First-principles data

With HSE, we obtain for W-site Ir in α-WO3 in P4/nmm, No. 129 (substituted fraction x = 1/8) (remark: doubtful: it includes the strain energy of another functional's geometry) a substitutional energy of 7.93 eV. With SevenNet-l3i5 (machine-learned potential), we obtain for V18CuNi2P3 in P3, No. 143 (remark: doubtful: it includes the strain energy of another functional's geometry) an enthalpy of mixing ΔH_mix from the P3 end members V6NiP and V6CuP of 0.232 meV atom⁻¹. Calculations on O-site P in SrRu2O6 in P-31m, No. 162 (substituted fraction x = 1/18) with r²SCAN yield a computed HOMO-LUMO energy gap ΔEHL of 0.000 eV. With DSH, we obtain for RbNa2H3 in Immm, No. 71 a computed largest eigenvalue gap in the neighborhood of the Fermi level of 5.560 eV and a computed HOMO-LUMO energy gap ΔEHL of 5.560 eV. With revTPSS, we obtain for the (110) face of MgGeN2 in I-42d, No. 122 (5.0 Å thin film) a conduction band minimum below the vacuum level of 3.44 eV. With GGA-PBEsol, we obtain for Sc3SeTeS in C2/c, No. 15 a volume of 20.3 A^3/atom. With r²SCAN, we obtain for the neutral Mn vacancy (site 1 of 3) in Nb6Mn5Ru in Immm, No. 71 (calculated in a cell of 24 atoms) an electronic DOS in a window of about ±0.4 eV centered on the Fermi energy of 0.454 states/eV per atom. With HSE, we obtain for SrAg5Se4 in Immm (remark: doubtful: it includes the strain energy of another functional's geometry) a formation energy per atom of -0.51 eV per atom.